Compound, Symmetry, Case, Method, Result
YLiO2, "R-3m, no. 166", -, MACE-MPA-0 (machine-learned potential), arithmetic mean of the Voigt and Reuss shear moduli 22.41 GPa; polycrystalline Young's modulus (Hill) 62.24 GPa; C11 168.0 GPa; C12 51.30 GPa; C13 43.60 GPa; C33 229.3 GPa
In2Al2P3As, "R3m, no. 160", "+3% biaxial strain in the (0001) plane, other dimensions held", HSE06, lowest q = 0 optical phonon frequency ν_opt (minus sign if imaginary) 46.81 1/cm
ScNiC2, "Amm2, no. 38", -, r2SCAN, cell parameter a 3.282 Å; cell length b 4.429 Å; c 5.819 Å; density 5.012 g cm⁻³; mean nearest-neighbour (NN) spacing 1.773 Å
HfTi4Mn, "C2/m, no. 12", -, r2SCAN, cell parameter a 9.591 Å; cell length b 4.475 Å; c 5.515 Å; density 7.077 g cm⁻³; mean nearest-neighbour (NN) spacing 2.552 Å; lattice angle β of the conventional cell 122.6 °
La4Pt2SiGe5, "Fmm2, no. 42", -, r2SCAN, atomic volume 23.1 Å³ per atom
Sr3AsFBr2, P4/mmm, -, PBEsol, electron effective mass m* 0.38 m_0
Y2RuNiZn, Imm2, +1% biaxial strain in the (001) plane, r2SCAN, lowest q = 0 optical phonon frequency ν_opt (minus sign if imaginary) 85.95 1/cm
Mg3TaRh4, R-3m, -, rMS-RPBEl, ΔHf -0.60 eV per atom
Pt4GeSi, P4/mmm, -, PBEsol, "C33 246.3 GPa; C44 57.25 GPa; νH 0.360; polycrystalline longitudinal sound velocity 4.424 km/s; speed of sound (shear waves, polycrystal) 2.068 km/s; Debye temperature ΘD from the average sound velocity 275.7 K"
In5P4Sb, "I-4, no. 82", -, PBEsol, lowest q = 0 optical phonon frequency ν_opt (minus sign if imaginary) 59.78 1/cm; Tr(κL)/3 at room temperature 16.19 W/m-K; lattice thermal conductivity perpendicular to the c axis at room temperature 16.60 W/m-K; lattice thermal conductivity parallel to c (300 K) 15.36 W/m-K; Tr(κL)/3 at room temperature with zero isotopic mass variance 16.26 W/m-K
MnPtCu2, "I4/mmm, no. 139", -, HSE06, theoretical E_gap 0.00 eV
CGeSi6, Cm, -, r2SCAN, density 2.994 g cm⁻³; mean nearest-neighbour (NN) spacing 2.142 Å; cell parameter a 12.18 Å; cell length b 3.663 Å; c 6.391 Å; lattice angle β of the conventional cell 99.98 °